Calculated properties

formula  space group  case  theory  result
SbAs3Se6  P21/m  -  r2SCAN+rVV10  D_calc 5.31 g/cm^3; signed distance to the hull of all other phases (positive above) 27 meV/atom; cohesive energy 2.97 eV/atom
Co5Ir3  C2/c  -  r²SCAN  site magnetic moment (max.) 2.01 μB; spontaneous magnetization 1.29 T; spin polarization ratio at the Fermi energy (absolute value) 24 %; energy of the lowest non-ferromagnetic order relative to the ferromagnetic state 86 meV per magnetic atom
Pb5Bi4  P21/m  (11-3) face  r2SCAN+rVV10  E_surf 0.45 J/m^2
CaZn8Fe3(PO4)8  P-1  -  r2SCAN+U  D_calc 3.85 g/cm^3; signed distance to the hull of all other phases (positive above) 10 meV/atom
Zr16AlSi7  I422  -  r²SCAN  ΔHf -0.77 eV/atom
MnP-type NiSi  Pnma  dilute Mg solute  r²SCAN  Mg solution enthalpy 0.25 eV; enthalpy of dissolution per Mg atom at saturation 0.71 eV; ΔV_rel(Mg) 3.8 Å^3
Ca2Pt3Si  R-3m  -  r²SCAN  G 56 GPa; tensile modulus 147 GPa
Cu3RuO6  R-3  -  r²SCAN  net magnetic moment μ 0.10 μB/atom